DFT results

Task: estimate the PBEsol result for a neutral sulfur antisite on the lead site in B1 lead monosulfide (32-atom supercell, S-rich conditions).
Answer: defect formation enthalpy ΔHf 1.76 eV

Q: What does PBE give for HgZnSeS (space group #156)?
A: The bulk modulus B is 51 GPa.

Q: What does SevenNet-l3i5 (machine-learned potential) give for Ag8SO3 (space group F-43m)?
A: The maximum phonon frequency at Γ (simulation cell) is 470.3 cm-1.

Task: estimate the r²SCAN result for SnGe (space group #186).
Answer: elastic constant C33 125.2 GPa, elastic constant C44 29.19 GPa, Poisson's ratio (Hill) 0.231, isotropic aggregate VP 4.310 km/s, vt (polycrystal) 2.548 km/s and Debye temperature derived from elastic moduli 274.4 K

Task: estimate the PET-OMat-S (machine-learned potential) result for Cs2Li2BrCl3 (space group #115).
Answer: volume 31.0 Å^3/atom

Task: estimate the PET-OMat-S (machine-learned potential) result for neutral interstitial lead in rock salt lead monotelluride (32-atom supercell, Te-rich conditions).
Answer: defect formation enthalpy ΔHf 2.60 eV

Q: What does revPBE give for Sr2NbTiO6 (space group #123)?
A: The electronic DOS in a window of about ±0.4 eV centered on the Fermi energy is 0.198 states/eV per atom.

Q: What does PBE give for a neutral Ta vacancy (site 1 of 5) in TaC (space group P3m1) (30-atom cell)?
A: The average displacement of first-nearest-neighbor atoms away from the defect site is 0.206 Å and the maximum host-atom displacement is 0.328 Å.

Q: What does r²SCAN give for NbMoCo4 (space group #216) (remark: doubtful: it includes the strain energy of another functional's geometry)?
A: The mixing energy relative to NbCo2 and MoCo2 in the Fd-3m structure is -61.90 meV per atom.

Task: estimate the PBE result for the neutral titanium vacancy in TaTiSi2 (space group #65) (32-atom supercell).
Answer: electronic DOS in a window of about ±0.4 eV centered on the Fermi energy 0.583 states/eV per atom

Task: estimate the HSE06 result for Ga2Al4AsP2Sb3 (space group #6) (remark: doubtful: it includes the strain energy of another functional's geometry).
Answer: mixing energy relative to Ga2Al4As3Sb3 and Ga2Al4P3Sb3 in the Pm structure 2.156 meV per atom

Q: What does PET-MAD-S 1.6 (machine-learned potential) give for the neutral hafnium vacancy (site 1 of 2) in Hf3Ti2N5 (space group #166) (40-atom simulation cell, with respect to the elemental phases)?
A: The defect formation enthalpy ΔHf is 2.01 eV.